With r²SCAN, we obtain for Nb2CN (space group No. 166) a width of the hyperbolic energy window of 0.48 eV, a C* of 9, a lightness in CIE L*a*b* colour space of 84, a red–green coordinate a* of -2, a CIE b* of 9 and a smallest eigenvalue of the plasma frequency tensor of 4.27 eV.